{"compound": "Hf2ZrSiC4", "space_group": "P3m1", "method": "HSE06", "calculated widest gap near the Fermi level [eV]": 1.772, "calculated gap between filled and empty levels [eV]": 1.772}
{"compound": "triclinic Al3Ga2InP6", "space_group": "P1, #1", "method": "HSE06", "calculated widest gap near the Fermi level [eV]": 2.280, "calculated gap between filled and empty levels [eV]": 2.280}
{"compound": "monoclinic ZnAg2SiO4", "space_group": "Pc, #7", "method": "LDA", "calculated widest gap near the Fermi level [eV]": 0.539, "calculated gap between filled and empty levels [eV]": 0.539}
{"compound": "triclinic Al3GaIn2As6", "space_group": "P1, #1", "system": "Zn_Al center (site 2 of 3), 1 in every 12 substituted", "method": "LDA", "calculated widest gap near the Fermi level [eV]": 0.505, "calculated gap between filled and empty levels [eV]": 0.000}